DFT results

Q: What does LAK on r2SCAN geometries give for a Zn atom (bonded to 3 O; 3.38 Å from the defect) at an O vacancy holding one H (charge -1; as H on metal; the missing O was bonded to 3 In; nearest metals In at 2.0 Å, In at 2.2 Å, In at 2.3 Å, Ga at 3.2 Å and Zn at 3.6 Å) in reduced-density amorphous InGaZnO₄ (ρ = 4.75 g cm⁻³) (remark: such values missed their lab check; a learned potential made the glass; it may ionize in a larger cell; metals trap two of the electrons, and in HSE06 such forms are almost never as stable as charge +1)?
A: The ⁶⁷Zn NMR quadrupolar coupling parameter C_Q is 51.6 MHz.